r2SCAN+U+rVV10 gives Ni3(PO4)2·8H2O (C2/m) (at 300 K) a median heat-carrier lifetime in the most thermally conductive direction of 5.7 ps. DFT-r2SCAN predicts that BaH2SiP4O14 (P-1) (at 600 K) has a κ-weighted median phonon relaxation time of 1.2 ps. DFT-r2SCAN predicts that CsPtS2O8 (P-1) (temp. 300 K) has a median lifetime of phonons carrying heat along the worst-conducting direction of 5.8 ps. DFT-r2SCAN gives Cs2Al2O(PO4)2 (P-1) (at 300 K) a median heat-carrier lifetime in the most thermally conductive direction of 1.1 ps.